DFT results

## 8-formula-unit anatase TiO$_2$ cell containing 2 Al_Ti and 1 oxygen vacancy (V_O), lowest arrangement found, (001) film at +2% biaxial strain, space group P-1, the ideal anatase cell's axes a ≤ b
PBEsol on r2SCAN+rVV10 geometries results
remark: not checked against measurements
average oxygen Born charge along a: -2.52 e
site-averaged b-axis Born effective charge of oxygen: -2.41 e
mean cc component of the Born effective charge tensor of O: -2.46 e

## perovskite SrHfO$_3$ with 1 Ga and 1 Ta both substituting for Hf per 8 formula units, zero-stress geometry in P$\bar{1}$, lowest-energy atomic arrangement found, axes chosen so that a$_{pc}$ ≤ b$_{pc}$ ≤ c$_{pc}$
PBEsol on r2SCAN+rVV10 geometries results
remark: not checked against measurements
average oxygen Born charge along a: -2.72 e
site-averaged b-axis Born effective charge of oxygen: -2.73 e
mean cc component of the Born effective charge tensor of O: -2.71 e

## NaCl-type MgO with 5 Be substituted for Mg per 16 formula units, SG P1, 1 SQS cell, unstressed, pc axes a ≤ b ≤ c
PBEsol on r2SCAN+rVV10 geometries results
remark: not checked against measurements
average oxygen Born charge along a: -1.93 e
site-averaged b-axis Born effective charge of oxygen: -1.93 e
mean cc component of the Born effective charge tensor of O: -1.93 e

## anatase TiO2 with 2 Lu for Ti and 1 O vacancy in 12 formula units, lowest arrangement found, stress-free, space group P1, the ideal anatase cell's axes a ≤ b
PBEsol on r2SCAN+rVV10 geometries results
remark: not checked against measurements
average oxygen Born charge along a: -3.00 e
site-averaged b-axis Born effective charge of oxygen: -2.65 e
mean cc component of the Born effective charge tensor of O: -2.66 e

## perovskite (SrHfO$_3$)_8 cell with 1 O missing and Sr occupying 1 of the Hf positions, lowest-energy configuration found, zero stress, space group P1, pseudocubic axes with a ≤ b ≤ c
PBEsol on r2SCAN+rVV10 geometries results
remark: not checked against measurements
average oxygen Born charge along a: -2.60 e
site-averaged b-axis Born effective charge of oxygen: -2.64 e
mean cc component of the Born effective charge tensor of O: -2.64 e

## TiO$_2$:Sn (rutile, 1 Sn_Ti in 8 f.u.), (110) layer locked in plane to the IrO$_2$ lattice, P1 space group, parent rutile cell with b ≥ a
PBEsol on r2SCAN+rVV10 geometries results
remark: not checked against measurements
average oxygen Born charge along a: -3.02 e
site-averaged b-axis Born effective charge of oxygen: -3.02 e
mean cc component of the Born effective charge tensor of O: -3.35 e

## anatase TiO$_2$:Al,Li (2 Al replacing Ti, 2 interstitial Li, 8-formula-unit cell), most stable of the configurations tested, unstressed P$\bar{4}$m2 structure, axes as in ideal anatase with a ≤ b
PBEsol on r2SCAN+rVV10 geometries results
remark: not checked against measurements
average oxygen Born charge along a: -2.97 e
site-averaged b-axis Born effective charge of oxygen: -2.97 e
mean cc component of the Born effective charge tensor of O: -2.48 e
average lithium Born charge along a: 1.06 e
site-averaged b-axis Born effective charge of lithium: 1.06 e
mean cc component of the Born effective charge tensor of Li: 1.24 e

## periodic (001) heterostructure of rutile-structured TiO$_2$ and HfO$_2$, repeated bilayers of 3 and 3 cation planes, free of stress, Pm symmetry, axes follow the ideal rutile cell, labeled so that a ≤ b
PBEsol on r2SCAN+rVV10 geometries results
remark: not checked against measurements; functionals give different space groups
average oxygen Born charge along a: -2.86 e
site-averaged b-axis Born effective charge of oxygen: -2.82 e
mean cc component of the Born effective charge tensor of O: -3.38 e

## PbZrO$_3$ (perovskite), R3c, stress-free, axes a$_{pc}$ ≤ b$_{pc}$ ≤ c$_{pc}$
PBEsol on r2SCAN+rVV10 geometries results
remark: not checked against measurements
average oxygen Born charge along a: -3.09 e
site-averaged b-axis Born effective charge of oxygen: -3.09 e
mean cc component of the Born effective charge tensor of O: -3.09 e

## CaZrO$_3$ (perovskite), epitaxial (001) film, +2% in-plane biaxial strain, P21/m symmetry, axes a$_{pc}$ ≤ b$_{pc}$
PBEsol on r2SCAN+rVV10 geometries results
remark: not checked against measurements
average oxygen Born charge along a: -2.75 e
site-averaged b-axis Born effective charge of oxygen: -2.69 e
mean cc component of the Born effective charge tensor of O: -2.79 e

## rock-salt MgO with 1 Be for Mg in 16 formula units, stress-free, space group R3m, pseudocubic axes a ≤ b ≤ c
PBEsol on r2SCAN+rVV10 geometries results
remark: not checked against measurements
average oxygen Born charge along a: -1.97 e
site-averaged b-axis Born effective charge of oxygen: -1.97 e
mean cc component of the Born effective charge tensor of O: -1.97 e

## Ruddlesden-Popper Sr2TiO4, (001) film at -2% biaxial strain, space group I4/mmm, the ideal Ruddlesden-Popper cell's axes a ≤ b
PBEsol on r2SCAN+rVV10 geometries results
remark: not checked against measurements
average oxygen Born charge along a: -3.02 e
site-averaged b-axis Born effective charge of oxygen: -3.02 e
mean cc component of the Born effective charge tensor of O: -2.58 e

## SrTiO$_3$ (perovskite, 8 f.u. cell, 2 La in place of Sr, 2 Al in place of Ti), one quasi-random cell, stress-free, space group Amm2, pseudocubic axes a ≤ b ≤ c
PBEsol on r2SCAN+rVV10 geometries results
remark: not checked against measurements
average oxygen Born charge along a: -2.99 e
site-averaged b-axis Born effective charge of oxygen: -2.96 e
mean cc component of the Born effective charge tensor of O: -2.96 e

## rock-salt MgO with 2 Be for Mg in 16 formula units, lowest arrangement found, stress-free, space group Cc, pseudocubic axes a ≤ b ≤ c
PBEsol on r2SCAN+rVV10 geometries results
remark: not checked against measurements
average oxygen Born charge along a: -1.97 e
site-averaged b-axis Born effective charge of oxygen: -1.97 e
mean cc component of the Born effective charge tensor of O: -1.95 e

## 16-formula-unit anatase TiO$_2$ cell containing 2 Y_Ti and 1 oxygen vacancy (V_O), most favorable arrangement found, P1 symmetry, no external stress, a ≤ b in the ideal anatase frame
PBEsol on r2SCAN+rVV10 geometries results
remark: not checked against measurements; the anatase cell is probably only metastable
average oxygen Born charge along a: -3.08 e
site-averaged b-axis Born effective charge of oxygen: -2.89 e
mean cc component of the Born effective charge tensor of O: -2.70 e

## SrTiO$_3$ (perovskite), (110)-oriented film fully strained on SrMoO$_3$, P1 symmetry, pseudocubic axes a ≤ b
PBEsol on r2SCAN+rVV10 geometries results
remark: not checked against measurements; its symmetry isn't settled
average oxygen Born charge along a: -3.15 e
site-averaged b-axis Born effective charge of oxygen: -3.13 e
mean cc component of the Born effective charge tensor of O: -3.01 e